* TmScO2Te (space group P21/m, no. 11): DFT (r2SCAN) heat of formation -3.20 eV per atom
* Ti2Fe12P7 (space group P-6, no. 174): DFT (r2SCAN) heat of formation -0.48 eV per atom
* ordered BaAgSb0.5P0.5 (space group P-6m2, no. 187): r²SCAN+rVV10 heat of formation -0.88 eV per atom
* K2Na3At5 (space group C2/m): r²SCAN+rVV10 heat of formation -1.32 eV per atom
* lanthanum(III) molybdate (space group C2/c, no. 15): DFT (r2SCAN) heat of formation -2.74 eV per atom [lab value: formation enthalpy = -4324 kJ/mol (monoclinic)]
* FeNi12Ge3 (space group P4/mmm, no. 123): DFT (r2SCAN) heat of formation -0.21 eV per atom
* MgCuSi2P4 (space group I-4): DFT (r2SCAN) heat of formation -0.30 eV per atom
* KCuAuBr6 (space group P1, no. 1): r²SCAN+rVV10 heat of formation -0.62 eV per atom
* ordered Cs0.5Rb1.5TlF3 (space group C2/m, no. 12): DFT (r2SCAN) heat of formation -2.51 eV per atom
* Pd6PtAu3 (space group Pbam, no. 55): DFT (r2SCAN) heat of formation -0.03 eV per atom
* LaHfRh2 (space group Cmcm, no. 63): DFT (r2SCAN) heat of formation -0.83 eV per atom
* AgMnBr4 (space group C2/m, no. 12): r²SCAN+U+rVV10 heat of formation -0.76 eV per atom
* Li2CrZr2S6 (space group C2/m, no. 12): DFT (r2SCAN) heat of formation -1.58 eV per atom
* Fr2NaCeBr6 (space group Fm-3m, no. 225): r²SCAN+U heat of formation -2.10 eV per atom
* Ti5VRu6 (space group Immm, no. 71): DFT (r2SCAN) heat of formation -0.74 eV per atom
* Heusler LiNi2Sn: DFT (r2SCAN) heat of formation -0.22 eV per atom
* SrAu5Al3 (space group Cmcm, no. 63): DFT (r2SCAN) heat of formation -0.53 eV per atom
* La2AuZn4Ga3 (space group P-4m2, no. 115): DFT (r2SCAN) heat of formation -0.58 eV per atom
* Ru6ZnSi5 (space group Immm, no. 71): DFT (r2SCAN) heat of formation -0.60 eV per atom
* KTlBe2Cl6 (space group C2/c, no. 15): r²SCAN+rVV10 heat of formation -1.71 eV per atom
* Ca3LaIn4 (space group P4/mmm): DFT (r2SCAN) heat of formation -0.60 eV per atom
* Ca2Pd5Al2Sn (space group P4/mbm, no. 127): DFT (r2SCAN) heat of formation -0.75 eV per atom
* Rh2Cm5O12 (space group C2/m, no. 12): DFT (r2SCAN) heat of formation -2.68 eV per atom
* Sr3BiS4 (space group I4/mmm): r²SCAN+rVV10 heat of formation -1.87 eV per atom